Simulation summary

When rhombohedral As3 Hg1 Na1 Sb1 Sc3 [R3m] is calculated with PBE (remark: doubtful: the gap is so narrow that the bands may be inverted), the directionally averaged hole effective mass (harmonic mean) is 0.583 m₀.

When ZnHgSe<sub>2</sub>O<sub>8</sub> [No. 6] is calculated with PBE+D3(BJ), the directionally averaged hole effective mass (harmonic mean) is 1.681 m₀.